| Formula | Symmetry | System | Theory | Phonon-limited resistivity at 300 K [μΩ cm] |
|---|---|---|---|---|
| Ti2LiAl3 | Cmmm | - | r2SCAN | 16.2 |
| La2GaNiB2N2 | P-4m2 | - | PBEsol | 22.3 |
| Ti2VPt | P4/mmm | in the unit cell of Hf2VPt | PBEsol | 41.7 |
| LaZrAs | P4/nmm | - | r2SCAN | 52.8 |
| BaMgAg2In2 | P-3m1 | - | PBEsol | 26.8 |
| Nb2TiMo | C2/m | - | PBEsol | 21.1 |
| Zn2Sc2Zr | I4/mmm | in the unit cell of Mg2Sc2Zr | r2SCAN | 83.6 |
| Ta2W2MoN5 | P3m1 | under uniaxial strain of +0.8% in the [0001] direction | PBEsol | 63.4 |
| SrLaAl2Si2 | P-3m1 | - | PBEsol | 52.2 |
| Y2CoCuC | P4/mmm | - | PBEsol | 16.3 |
| TiTa2W5 | I4/mmm | - | PBEsol | 7.5 |
| Au3Pd | P6_3/mmc | - | r2SCAN | 3.5 |
| TiMo6 | R-3m | - | r2SCAN | 6.8 |
| Hf2MoPd | P4/mmm | - | PBEsol | 17.0 |
| Ru2PtIn | I4/mmm | - | r2SCAN | 27.3 |
| Pt2Rh | P-3m1 | - | PBEsol | 9.0 |